a 3-layer stack of WS2 in AbA BcB CbC stacking, sites lettered from the bottom, anions in capitals
functional: optB86b-vdW
remark: not checked against measurements
VBM relative to the vacuum level above: -5.417 eV
E_CBM w.r.t. the vacuum above the top surface: -4.181 eV

the reaction RuO3(OH)* + H* → RuO3* + H2O* on Al-terminated RuAl(100)
functional: harmonic transition-state theory on optB88-vdW//rev-vdW-DF2
remark: the same calculation in rev-vdW-DF2 missed its lab check on barriers; a much lower path may exist; probably too high; only an estimate, as no saddle converged
log10 of the forward rate constant in site⁻¹ s⁻¹ at 200 °C and unit coverages: -10.0
log10 of the forward rate constant in site⁻¹ s⁻¹ at 300 °C and unit coverages: -5.7
log10 of the forward rate constant in site⁻¹ s⁻¹ at 400 °C and unit coverages: -2.6
log₁₀(k_−1/s⁻¹), reverse step, per site with θ = 1 for each reacting adsorbate, T = 300 °C: 4.1